First-principles data

Si3N4/Si(001) interface with a nearby nitrogen vacancy, Si side of interface 1, d = 0.1 Å; HISS (remark: one site in one model; shallow levels aren't counted); stable charge state q for EF = EV (Si): 1 e; stable charge state at the Si CBM: -1 e
SiOCH, modeled as methylated amorphous SiO2 with 2.8 Si-CH3 and 1.4 OH per nm², reaction O-H* + Ru(EtCp)2 → O-Ru(EtCp)* + EtCpH (Ru(EtCp)2 = bis(ethylcyclopentadienyl)ruthenium) at a full inhibitor layer of pivalic acid (bound by tBuCOOH + OH* → C5H9O2* + H2O; 0.7 per nm²), 1.45 nm² supercell, gas pressure 10 Pa; transition-state theory on HSE06-D3(BJ)//r2SCAN+rVV10 (remark: not checked against measurements; one patch of a glass that a learned potential made; the slab may have a lower form; with estimated vibrations); log10 of the net rate per site in s⁻¹ at 150 °C, for this reaction in the absence of competing ones: -23.8; log10 of the net rate per site in s⁻¹ at 250 °C, for this reaction in the absence of competing ones: -19.2; log10 of the net rate per site in s⁻¹ at 350 °C, for this reaction in the absence of competing ones: -16.2
clean (0001)-oriented α-Al2O3 surface, Cl atom (bonded to Al of the surface) of reacted BCl3 (split into BCl2 (on Al and O) and Cl (on Al)), at a coverage of 0.73/nm²; HSE06 ΔSCF on r2SCAN+rVV10 geometries (remark: not checked against measurements; other products may be lower); ΔBE(Cl 2p3/2) vs. Cl bonded to B in BCl3(g): -3.64 eV
reactant complex of the gas-phase abstraction Ru(C6H6)(chd) + OH → Ru(cyclo[CH2CHCHCHCHCH])(C6H6) + H2O, doublet; chd: 1,3-cyclohexadiene; ωB97X-D3(BJ); distance between the C and H atoms whose bond is broken in the reaction: 1.10 Å; C-H Mayer bond order (bond broken by the reaction): 0.92; r_O–H (bond formed during the reaction): 2.51 Å; MBO(O–H) for the bond formed during the reaction: 0.00
wurtzite CoO(0001) with 5.7 bridging OH per nm² (a model of cobalt's native oxide), full inhibitor layer of aniline (bound by aniline + OH* → C6H6N* + H2O), 1.40 nm² cell, 3.6 molecules per nm²; r2SCAN+rVV10; van der Waals surface coverage: 0.86; diameter of the largest pinhole in the layer: 2.7 Å; average height of each molecule's highest atom above the surface: 4.3 Å
low-density amorphous InGaZnO4 (5.24 g/cm³), O atom (bonded to 2 In and 1 Ga; 3.74 Å from the defect) at interstitial H (charge -1; as a hydroxyl; nearest metals In at 2.4 Å, In at 2.5 Å, Zn at 2.6 Å, Zn at 2.8 Å and Ga at 3.1 Å); r2SCAN (remark: such values missed their lab check; a learned potential made the glass; metals trap two of the electrons, and in HSE06 such forms are almost never as stable as charge +1; includes a lasting rearrangement of the glass); ¹⁷O quadrupolar coupling constant C_Q: 5.89 MHz; quadrupolar asymmetry: 0.32
a-In–Ga–Zn–O with cation ratio In:Ga:Zn = 2:1:1, O atom (bonded to 1 In, 1 Ga and 1 Zn; 2.75 Å from the defect) at an O vacancy holding two H (charge 0; as two H on metals; the missing O was bonded to 4 In; nearest metals In at 1.9 Å, In at 2.4 Å, In at 2.6 Å, In at 3.5 Å and In at 3.6 Å); HSE06 on r2SCAN geometries (remark: such values missed their lab check; a learned potential made the glass; includes a lasting rearrangement of the glass); ¹⁷O quadrupolar coupling constant C_Q: 2.61 MHz
dication [Sn(NH3)2(H2O)2]²⁺ in water, distorted seesaw, singlet; ωB97M-V/SMD//B3LYP-D4 with no outer waters; Sn partial atomic charge (IAO): 1.16 e; average intrinsic atomic orbital (IAO) charge per ammonia ligand: 0.28 e; mean IAO charge of the aqua ligands: 0.14 e; max q_IAO(H): 0.434 e